Computed values

Within harmonic transition-state theory on rev-vdW-DF2, *RuCl4 + *Zn → *RuCl3 + *ZnCl on Ru(0001) (remark: this method missed its lab check on barriers; the saddle is only one stage's, and another may be higher; a lower path, on which other bonds change too, may exist; DFT didn't follow the whole path) is found to have a log10 of the forward rate constant in s⁻¹ (200 °C, per site at unit coverages) of 4.8, a log10 of the forward rate constant in s⁻¹ (300 °C, per site at unit coverages) of 6.3, a log10 of the forward rate constant in s⁻¹ (400 °C, per site at unit coverages) of 7.4 and a log10 of the backward rate constant in s⁻¹ (300 °C, per site at unit coverages) of 9.1.
the isolated neutral O–Si diatomic system (lowest electronic state found, relative to the separate atoms) was studied in scalar-relativistic MP2 (remark: not checked against measurements), where its interaction energy (0.8 Å apart) equals 68.93 eV, its interaction energy (0.9 Å apart) equals 35.59 eV, its interaction energy (1 Å apart) equals 15.23 eV, its interaction energy (1.1 Å apart) equals 3.404 eV, its interaction energy (1.2 Å apart) equals -3.187 eV and its interaction energy (1.3 Å apart) equals -6.630 eV.